Computed values

compound; symmetry; case; theory; DOS near EF (about ±0.4 eV) [states/eV per atom]; DOS spin polarization near EF [%]; net spin magnetisation per cell [μB]; largest local spin magnetic moment μ_spin [μB]
Ag2InNiF8; No. 10; neutral F monovacancy (next to 1 In and 1 Ni), 24-atom cell; MVS; 0.449; -21.12; 4.018; 1.801